Calculated properties

PBEsol+U predicts that cubic Pb$_2$SnTiO$_6$ (space group Fm-3m, #225) (-2.25% equibiaxial strain in (001), other strain components zero) has a theoretical E$_{gap}$ of 2.53 eV.